Task: estimate the DFT (r2SCAN) result for GeInTe₂ [R3̄m] (-1% uniaxial strain along [1-100]).
Answer: lowest zone-centre optic mode frequency (negative when imaginary) 35.98 cm⁻¹

Task: estimate the MACE-MPA-0 (machine-learned potential) result for BaGaRh [P4/nmm] (on the lattice of SrRhGa).
Answer: lowest zone-centre optic mode frequency (negative when imaginary) 67.18 cm⁻¹

Task: estimate the DFT (PBEsol) result for CuAu-ordered CuInS2 [P-4m2].
Answer: lowest zone-centre optic mode frequency (negative when imaginary) 65.28 cm⁻¹, mean phonon thermal conductivity κph at a temperature of 300 K 13.04 W/(m·K), lattice contribution to the thermal conductivity normal to the c axis at 300 K 14.07 W/(m·K), κL,c(300 K) 10.96 W/(m·K) and mean κ_lat of the monoisotopic crystal at T = 300 K 13.13 W/(m·K)
In the lab, CuInS2 (chalcopyrite, I-42d) shows a thermal conductivity of 0.037 W/(cm K).

Q: What does DFT (PBEsol) give for MoNbP₃Ta [Cm]?
A: The lowest zone-centre optic mode frequency (negative when imaginary) is 141.5 cm⁻¹, the λep is 0.247 and the mean free path le of conduction electrons at 300 K is 9.455 nm.

Q: What does DFT (r2SCAN) give for S₃SbSc [R3c]?
A: The lowest zone-centre optic mode frequency (negative when imaginary) is 64.90 cm⁻¹, the average high-frequency dielectric constant is 8.363 and the direction-averaged n(0) is 2.892.

Task: estimate the PET-OMAD-S (machine-learned potential) result for ordered CdS₀.₅Te₀.₅ [I4̄2d].
Answer: lowest zone-centre optic mode frequency (negative when imaginary) 38.35 cm⁻¹

Task: estimate the DFT (PBEsol) result for In5AlN4As2 [P3m1].
Answer: lowest zone-centre optic mode frequency (negative when imaginary) 25.26 cm⁻¹

Task: estimate the DFT (PBEsol) result for Ge₄N₈SiZr [R3m].
Answer: lowest zone-centre optic mode frequency (negative when imaginary) 88.67 cm⁻¹, average high-frequency dielectric constant 7.747, mean phonon thermal conductivity κph at a temperature of 300 K 7.791 W/(m·K), lattice contribution to the thermal conductivity normal to the c axis at 300 K 7.454 W/(m·K), κL,c(300 K) 8.465 W/(m·K) and mean κ_lat of the monoisotopic crystal at T = 300 K 7.923 W/(m·K)

Task: estimate the DFT (PBEsol) result for AsCuN₂ [I4̄2d].
Answer: lowest zone-centre optic mode frequency (negative when imaginary) 94.50 cm⁻¹, mean phonon thermal conductivity κph at a temperature of 300 K 8.265 W/(m·K), lattice contribution to the thermal conductivity normal to the c axis at 300 K 7.445 W/(m·K), κL,c(300 K) 9.906 W/(m·K) and mean κ_lat of the monoisotopic crystal at T = 300 K 8.317 W/(m·K)

Q: What does PET-OMat-S (machine-learned potential) give for AgCu₂Ir [P2/m]?
A: The lowest zone-centre optic mode frequency (negative when imaginary) is 68.25 cm⁻¹.

Q: What does DFT (r2SCAN) give for CuGaO₆Sn₂ [R3]?
A: The lowest zone-centre optic mode frequency (negative when imaginary) is 90.53 cm⁻¹.

Task: estimate the SevenNet-0 (machine-learned potential) result for C₇Mo₃Si₄ [R3m].
Answer: lowest zone-centre optic mode frequency (negative when imaginary) 20.37 cm⁻¹

Task: estimate the DFT (r2SCAN) result for BaCaF2 [R-3m] (+1.6% uniaxial strain along [11-20], other dimensions held).
Answer: lowest zone-centre optic mode frequency (negative when imaginary) 107.4 cm⁻¹

Q: What does PET-OMat-S (machine-learned potential) give for CuHfNi [I4mm]?
A: The lowest zone-centre optic mode frequency (negative when imaginary) is 161.7 cm⁻¹.

Task: estimate the rVV10 result for AsS₃Zn [C2/m] (+1.5% biaxial strain in the (001) plane, other dimensions held).
Answer: lowest zone-centre optic mode frequency (negative when imaginary) 28.89 cm⁻¹

Q: What does hybrid DFT (HSE06) give for GaIn₅P₄Sb₂ [C222] (+0.5% uniaxial strain along [010])?
A: The lowest zone-centre optic mode frequency (negative when imaginary) is 49.16 cm⁻¹.

Q: What does DFT (PBEsol) give for Cu₃Sn [P6₃/mmc]?
A: The lowest zone-centre optic mode frequency (negative when imaginary) is 85.05 cm⁻¹.

Task: estimate the DFT (r2SCAN) result for Ba4Pb2BiAsSb2 [Pm].
Answer: lowest zone-centre optic mode frequency (negative when imaginary) 24.70 cm⁻¹

Task: estimate the MACE-MPA-0 (machine-learned potential) result for GdCuOSe [P4/nmm] (+0.75% uniaxial strain along [100]).
Answer: lowest zone-centre optic mode frequency (negative when imaginary) 41.04 cm⁻¹

Task: estimate the PET-MAD-S 1.6 (machine-learned potential) result for BeHgP₄Si₂ [I4̄].
Answer: lowest zone-centre optic mode frequency (negative when imaginary) 85.66 cm⁻¹, mean phonon thermal conductivity κph at a temperature of 300 K 14.00 W/(m·K), lattice contribution to the thermal conductivity normal to the c axis at 300 K 14.66 W/(m·K), κL,c(300 K) 12.70 W/(m·K) and mean κ_lat of the monoisotopic crystal at T = 300 K 14.19 W/(m·K)

Q: What does DFT (PBEsol) give for Pd4PtAg4 [I4/mmm] (-1% uniaxial strain along [001])?
A: The lowest zone-centre optic mode frequency (negative when imaginary) is 106.8 cm⁻¹.

Q: What does hybrid DFT (HSE06) give for NiP₃Si₂ [Imm2]?
A: The lowest zone-centre optic mode frequency (negative when imaginary) is 140.3 cm⁻¹.

Task: estimate the PET-OMAD-S+D3(BJ) (machine-learned potential) result for Br₂HfSe₂ [C2/m].
Answer: lowest zone-centre optic mode frequency (negative when imaginary) 63.15 cm⁻¹

Q: What does DFT (PBEsol) give for In5Ga2Sb3As4 [R3m] (-2.4% uniaxial strain along [0001])?
A: The lowest zone-centre optic mode frequency (negative when imaginary) is 21.16 cm⁻¹.